Hf1 S6 V1 Zr1 (R3, rhombohedral) was studied in LDA, where its net magnetic moment equals 0.11 μB/atom. Au1 Co3 Cu3 Sc2 (Cm, monoclinic) was studied in BEEF-vdW, where its net magnetic moment equals 0.34 μB/atom. Within LDA, Cu1 Fe1 Pd2 (I4/mmm, tetragonal) is found to have a net magnetic moment of 0.92 μB/atom. Al4 Co5 Fe1 (P4/mmm, tetragonal) was studied in r2SCAN, where its net magnetic moment equals 0.56 μB/atom. Within r2SCAN, the (100) surface of UNi2As2 (P4/nmm) (6.2 Å film) is found to have a net magnetic moment of 0.55 μB/atom. Within vdW-DF2, Co2 Ge1 Mn4 Si1 (P-4m2, tetragonal) is found to have a net magnetic moment of 0.75 μB/atom. Within AM05, the (11-20) surface of AuCrTe2 (R-3m) (5.9 Å film) is found to have a net magnetic moment of 0.75 μB/atom. Within r2SCAN, the As1 Ce1 O1 Ru1 (101) surface (P4/nmm, tetragonal) (7.2 Å thick film) (remark: doubtful: the cell isn't fully relaxed) is found to have a net magnetic moment of 0.12 μB/atom. the Co1 Fe3 Mn1 (010) surface (Imm2, orthorhombic) (5.2 Å thick film) was studied in r2SCAN (remark: doubtful: the result may owe much to the strain of another method's geometry), where its net magnetic moment equals 2.81 μB/atom. Within rVV10+U, Br6 Cs2 U1 (Fm-3m, cubic) is found to have a net magnetic moment of 0.22 μB/atom. Within PBEsol, the (001) surface of HoB12 (Fm-3m) (7.4 Å film) is found to have a net magnetic moment of 0.26 μB/atom. the Co1 Cr1 Rh2 (100) surface (I4/mmm, tetragonal) (7.4 Å thick film) was studied in PBEsol (remark: doubtful), where its net magnetic moment equals 0.21 μB/atom.